DFT results

Y2NiPt3Al4 (P-4m2) by r²SCAN => plasma frequency 4.28 eV, rms Fermi velocity 4.34 ×10⁵ m/s, resistivity times mean free path 13.0 ×10⁻¹⁶ Ω m², lowest plasma frequency 2.93 eV, highest plasma frequency 4.82 eV, resistivity times mean free path along best axis 10.2 ×10⁻¹⁶ Ω m²
Ni2ZrGe (Cmcm) by r²SCAN => plasma frequency 3.85 eV, rms Fermi velocity 3.56 ×10⁵ m/s, resistivity times mean free path 12.6 ×10⁻¹⁶ Ω m², lowest plasma frequency 2.70 eV, highest plasma frequency 4.60 eV, resistivity times mean free path along best axis 9.65 ×10⁻¹⁶ Ω m²
Mn5C2 (C2/c) by r²SCAN => plasma frequency 2.05 eV, rms Fermi velocity 2.16 ×10⁵ m/s, resistivity times mean free path 26.3 ×10⁻¹⁶ Ω m², lowest plasma frequency 1.69 eV, highest plasma frequency 2.33 eV, resistivity times mean free path along best axis 21.7 ×10⁻¹⁶ Ω m²
cubic palladium disulfide by r²SCAN => plasma frequency 4.70 eV, rms Fermi velocity 5.02 ×10⁵ m/s, resistivity times mean free path 12.3 ×10⁻¹⁶ Ω m²